DFT results

Task: estimate the DFT (r2SCAN) result for trigonal BaCa2Br6 (space group P-31m, No. 162) (+2.4% [0001] uniaxial strain).
Answer: lowest optical phonon at the zone centre (negative if imaginary) 28.32 cm⁻¹